Simulation summary

| Compound | Space group | Theory | Remark | Highest optical phonon frequency at Γ [cm-1] |
|---|---|---|---|---|
| HgGeF6 | R-3 | r2SCAN | without LO-TO splitting | 633 |